Calculated properties

1. polar o-phase (Pca21) Hf0.5Zr0.5O2 (010) film with 6 layers of metal ions and vacuum on both sides, polar c axis, alternating Hf and Zr planes, 2 O adsorbed as peroxide on each surface per 27 Å² cell: one-shot HSE06 on r2SCAN+rVV10 orbitals and geometries (remark: not checked against measurements; the k-mesh can miss a band edge) electron affinity (from the bulk band edge, face with the higher vacuum level) 4.32 eV, electron affinity (from the bulk band edge, face with the lower vacuum level) 3.15 eV
2. hydroxylated (0001) slab of wurtzite ZnO (bridging OH: 5.6 nm⁻²), C atom (bonded to 2 O, and to O of the surface) of intact adsorbed CO2, coverage = 0.92/nm2: r2SCAN+rVV10 (remark: the slab has an unscreened polarization field; a bond of the surface opens) shortest bond length C-O 1.28 Å, longest bond length C-O 1.29 Å, bond length C-O (to the surface) 1.32 Å, height above the adsorbate-free surface's top heavy atom 0.6 Å
3. the aqueous cleavage of the Si-C bond of Si(CH3)(OH)2-CH3 (a cluster model of a low-k organosilicate) by F⁻, 3 further explicit waters, etchant at 1 mol/L, associative path: r2SCAN-D4/SMD//B3LYP-D4 (remark: this method missed its lab check; the change with temperature is unreliable) log10 of the Eyring rate per bond in s⁻¹ (80 °C, 1 mol/L of etchant) -11.6
4. phosphorus in-diffusion at Pd(111), phosphorus coverage 1.7 nm⁻², from the most favorable site on the surface to the most favorable one at most 2.15 Å beneath it: RPBE + harmonic transition-state theory on rescaled rev-vdW-DF2 geometries and vibrations (remark: not checked against measurements) log10 of the rate constant in s⁻¹ (200 °C) 3.7, log10 of the rate constant in s⁻¹ (300 °C) 5.3, log10 of the rate constant in s⁻¹ (400 °C) 6.4
5. bond scission in SiCl3CH3* to give CH3* and SiCl3* on NiSi(010) with a mixed Ni–Si termination (axis convention b < a < c): harmonic transition-state theory on RPBE//rev-vdW-DF2 (remark: a lower path, on which other bonds change too, may exist; only an estimate, as no saddle converged; the reactant is unbound in this method, so this means little) log10 of the forward rate constant in s⁻¹ (200 °C) -9.6, log10 of the forward rate constant in s⁻¹ (300 °C) -5.8, log10 of the forward rate constant in s⁻¹ (400 °C) -3.1
6. C2H6 adsorbed on chlorinated monoclinic HfO2(-111), with 2.3 terminal Cl and 6.9 bridging Cl per nm², coverage 0.76 per nm², intact: r2SCAN+rVV10 net Bader charge on the adsorbate 0.00 e, vacuum level shift on adsorption -0.06 eV
7. a-InGaZnO4 (cooling rate 3 K/ps), metal atom (of those within 4 Å) whose 1s level changes most at an O vacancy (charge +2): HSE06 ΔSCF on r2SCAN geometries (remark: not checked against measurements; a learned potential made the glass; without the cell's charged background, about 0.2 eV higher per unit of positive charge; some sites include a lasting rearrangement of the glass) core-level Zn 2p binding-energy shift (relative to its element's mean in the defect-free film, mean over 12 sites where that is Zn) 0.73 eV, core-level Zn 2p binding-energy shift (relative to its element's mean in the defect-free film, lowest of 12 sites where that is Zn) 0.24 eV, core-level Zn 2p binding-energy shift (relative to its element's mean in the defect-free film, highest of 12 sites where that is Zn) 1.26 eV, core-level Zn 2p binding-energy shift (relative to its element's mean in the defect-free film, mean over the 8 sites where it's bonded to 4 O) 0.55 eV
8. pristine Ru(0001), band of the umbrella of CH3 bonded to C (4 modes per cell) at the reacting site after the step SiH3(NiPr2) → SiH3* + NiPr2*, computational cell 1.0 nm² in area: r2SCAN+rVV10 (remark: such values missed their lab check in r2SCAN+rVV10; the product may have lower forms) harmonic wavenumber of the band's lowest mode 1364 cm-1, harmonic wavenumber of the band's highest mode 1394 cm-1
9. clean α-Al2O3(0001), surface Al atom (bonded to 3 O, and to Se of the adsorbate; 0.3 Å above the adsorbate-free surface's top heavy atom) beside intact adsorbed H2Se, coverage = 0.73/nm2: PBEsol ΔSCF on r2SCAN+rVV10 geometries (remark: its lab check passed, but had no case like this; its calibration, in a metal, may not carry over; at best metastable, as a reacted form is lower) core-level Al 2p3/2 binding energy (from the vacuum level of the adsorbate-free surface, calibrated to one measured line) 78.42 eV
10. heavily doped GaSb (F-43m) with 3.12% substitution of Ga by Zn ([Zn] = 5.5×10²⁰ cm⁻³), periodic supercell, dopant charge state q = 0, undoped r2SCAN+rVV10 cell parameters, site point group -43m: DFT-r2SCAN (remark: not checked against measurements) mean nearest-neighbor distance of Zn 2.604 Å, displacement of Zn from the lattice site 0.00 Å, mean nearest-neighbor distance of the replaced atom in the undoped host 2.643 Å
11. amorphous phase of GeS2, reaction S-S + HBr → S-Br + H-S of one molecule with one S-S bond, at a representative 2.06 Å bond whose attacked S binds 1 S and 1 Ge and whose leaving S binds 1 S and 1 Ge at 102° to the bond: r2SCAN+rVV10 (remark: this method missed its lab check on reaction energies; a learned potential made the glass) free energy of reaction (each gas at 1 bar, 25 °C) 0.77 eV, free energy of reaction (each gas at 1 bar, 400 °C) 1.30 eV, free energy of reaction (each gas at 1 bar, 900 °C) 1.96 eV
12. amorphous multicomponent oxide with In, Ga and Zn cations in a mole ratio of 5:1:3, O atom (bonded to 4 In; 3.09 Å from the defect) at an O vacancy (charge +2; the missing O was bonded to 3 In and 1 Zn; nearest metals Zn at 2.2 Å, In at 2.4 Å, In at 2.5 Å, In at 2.6 Å and In at 3.0 Å): DFT-r2SCAN (remark: not checked against measurements; a learned potential made the glass; without the cell's charged background, about 0.2 eV higher per unit of positive charge; with the core hole its sign may differ) initial-state O 1s binding-energy shift (relative to its element's mean in the defect-free film) 0.31 eV, initial-state O 1s binding-energy shift (relative to the same atom without the defect) -0.08 eV
13. baddeleyite (ZrO2), nearest-neighbor O_i–Ti_Zr pair, charge +1, spin 1/2, about C1 symmetry, nucleus: O with 2 Zr at 2.06 to 2.08 Å and 1 Ti at 2.10 Å, 3.2 Å from the atom with the most spin: r2SCAN on HSE06 geometries net spin on the atom (in its Voronoi cell) 0.019 electrons
14. adsorbate-free rutile-type SnO2(110), ordered monolayer of the carboxylic acid C7H5F9O2 (R-COOH → RCOO* + H*, R = 1H,1H,2H,2H-perfluorohexyl, H* on a surface anion): r2SCAN+rVV10 on rev-vdW-DF2 geometries (remark: this kind of calculation missed its lab check; sensitive to the slab's thickness) packing density with the lowest energy per molecule (out of 1.86, 2.33 and 3.11) 1.86 molecules/nm²
15. GaAs(110) (clean surface), C atom (in C2H5; bonded to 2 H and C, and to Ga of the surface) of reacted GaEt3 (split into C4H10Ga (on As) and C2H5 (on Ga)), coverage = 0.74/nm2: r2SCAN ΔSCF on r2SCAN+rVV10 geometries (remark: not checked against measurements; other products may be lower) core-level C 1s binding-energy shift (relative to C bonded to 2 H, C and Ga in gaseous GaEt3) -1.39 eV, initial-state part of the C 1s shift (relative to C bonded to 2 H, C and Ga in gaseous GaEt3) 0.50 eV, final-state (screening) part of the C 1s shift (relative to C bonded to 2 H, C and Ga in gaseous GaEt3) -1.89 eV
16. formation of CH3* and OH* from CH3OH* on rhodium (111) precovered with CH2CHCH2 at an areal density of 3.0 × 10¹⁴ cm⁻², slab area 1.01 × 10⁻¹⁴ cm² per cell: rev-vdW-DF2 (remark: a lower path, on which other bonds change too, may exist) C-O distance in the transition state (breaking bond) 1.95 Å, magnitude of the transition state's imaginary frequency (rigid slab) 593 cm-1, net Bader charge on the adsorbate in the transition state -0.20 e, zero-point correction to the forward barrier -0.09 eV